Calculated properties

When a single Ru adatom on Cu(111) with Pb in a quarter of its top layer is calculated with r²SCAN+rVV10 (remark: this method missed its lab check on metal adatoms; the adatom is metastable, as it's lower once it enters or rearranges the surface; functionals disagree on its spin; the added element's arrangement is assumed), the Ead, free-atom reference (negative for exothermic adsorption) is -4.062 eV.
When a lone F ad-atom on Mo(110) is calculated with r²SCAN+rVV10 (remark: not checked against measurements), the Ead, free-atom reference (negative for exothermic adsorption) is -5.144 eV.
We ran r²SCAN+rVV10 on a homoepitaxial W adatom on W(110) (remark: this method missed its lab check on metal adatoms) and found that its Ead, free-atom reference (negative for exothermic adsorption) is -6.984 eV.
We ran DFT-PBEsol on a lone Cu adatom on the Al-alloyed Ru(0001) surface, with Al in 25% of top-layer sites (remark: the same calculation in r2SCAN+rVV10 missed its lab check on metal adatoms; the added element's arrangement is assumed) and found that its Ead, free-atom reference (negative for exothermic adsorption) is -3.554 eV.
When a lone Ni ad-atom on Ta(110) is calculated with DFT-PBEsol (remark: the same calculation in r2SCAN+rVV10 missed its lab check on metal adatoms), the Ead, free-atom reference (negative for exothermic adsorption) is -5.596 eV.
When a lone Mo adatom on the Cr-alloyed Co(0001) surface, with Cr in 25% of top-layer sites is calculated with RPBE (remark: the same calculation in r2SCAN+rVV10 missed its lab check on metal adatoms; the added element's arrangement is assumed), the Ead, free-atom reference (negative for exothermic adsorption) is -3.928 eV.
When a single Ir adatom on a pseudomorphic Rh bilayer on Ir(111) is calculated with RPBE (remark: the same calculation in r2SCAN+rVV10 missed its lab check on metal adatoms; functionals disagree on its spin; the added element's arrangement is assumed), the Ead, free-atom reference (negative for exothermic adsorption) is -4.687 eV.
When an isolated Rh adatom on Rh(111) with in-surface Sb at a concentration of 1/4 ML is calculated with DFT-PBEsol (remark: the same calculation in r2SCAN+rVV10 missed its lab check on metal adatoms; the added element's arrangement is assumed), the Ead, free-atom reference (negative for exothermic adsorption) is -4.582 eV.